compound	symmetry	system	functional	remark	result
Ta3Ga2C	P4132	-	DFT (r2SCAN)	-	calculated band gap 0.0 eV
ScVSi	Pmmn	(001) surface	r²SCAN+rVV10	-	surface energy 1.3 J/m2
MgNiGeO4	Pnma	-	r²SCAN+U	-	volume 11 Å³/atom
Na₂Te₃Zr	C2/m	(101̄) surface, atoms: as cut	HSE06, as a correction to r²SCAN+rVV10	-	ionisation energy by HSE06 4.83 eV; electron affinity by HSE06 3.55 eV
Sc₄SiTe₃	P2/c	-	DFT (r2SCAN)	-	density 5.02 g/cm³; energy above competing phases 4 meV/atom; cohesive energy 4.68 eV/atom; states at Fermi level 0.46 per eV per atom
A15 Ta3Au	Pm-3n	-	r²SCAN+rVV10	-	formation energy -0.1 eV/atom
SrTe₂Tl₂	R3̄m	-	hybrid DFT (HSE06)	-	calculated band gap 1.5 eV
OSc₂Zr	Cmmm	(130) surface	DFT (r2SCAN)	-	surface energy 1.5 J/m2
CaYBiSe4	Pnma	-	r²SCAN+rVV10	-	density 5.68 g/cm³; energy above competing phases 21 meV/atom; cohesive energy 4.43 eV/atom
Ag₂CuSbTe₄	I4̄2m	(213) surface	r²SCAN+rVV10	-	surface energy 0.4 J/m2
CaCu5-type LaNi5	P6/mmm	(21-31) surface	DFT (r2SCAN)	-	surface energy 1.9 J/m2
MgO₄Zn₃	Pmn2₁	-	DFT (r2SCAN)	-	volume 12 Å³/atom
trirutile Al₂O₆Te	-	(101) surface	r²SCAN+U+rVV10	about 1.1 eV more on a face of like energy	semilocal electron affinity 4.28 eV; semilocal ionisation energy 7.37 eV
Gd₃NbO₇	Cmcm	-	DFT (r2SCAN)	the magnetic order is undecided	net magnetic moment 0.0 μB/atom
Zr2GaSb3	P-4m2	-	r²SCAN+rVV10	-	density 7.65 g/cm³; energy above competing phases -26 meV/atom; cohesive energy 4.59 eV/atom; states at Fermi level 0.32 per eV per atom
AlTe	P6₃/mmc	-	rev-vdW-DF2	-	volume 31 Å³/atom